Within r2SCAN, the F_{i}–B_{Si} center in c-silicon (charge 0, C1 but nearly Cs symmetry, local vibrational mode: the 3rd highest of 4) is found to have a harmonic vibrational frequency of 606 1/cm, a harmonic vibrational frequency (64-site supercell, single k-point) of 605 1/cm and an ω_harm (defect B: ¹¹B → ¹⁰B) of 630 1/cm.